Y$_2$Li$_2$Ge$_3$ (Cmcm); r2SCAN meta-GGA; Y 4d orbital occupancy per atom: 2.1; Y 4d-band center vs. E$_F$ (occupied states): -2.43 eV; Ge 4s orbital occupancy per atom: 1.4; Ge 4s-band center vs. E$_F$ (occupied states): -8.73 eV; Ge 4p orbital occupancy per atom: 3.2; Ge 4p-band center vs. E$_F$ (occupied states): -2.63 eV